With optB88-vdW//rev-vdW-DF2, we obtain for BH2OC(CH3)(CHC(CH3)(O)) adsorbed on the Ru (10-11) facet (remark: the same calculation in rev-vdW-DF2 missed its lab check; some starts fell apart, so it may be short-lived) a chemisorption or physisorption energy (negative if bound) of -2.75 eV and an E_f (vs. BH3(g), H2O(g), CH4(g), H2(g)) of 0.72 eV.
Calculations on BF3(ads) on β-Si3N4(0001), surface termination 6.0 OH/nm² + 6.0 NH/nm² (molecularly adsorbed at 0.67 per nm²) with r2SCAN+rVV10 (remark: not checked against measurements; the surface is metastable, as it has a lower form; a bond of the surface opens) yield an E_slab+ads − E_slab − E_ads,free of -0.91 eV.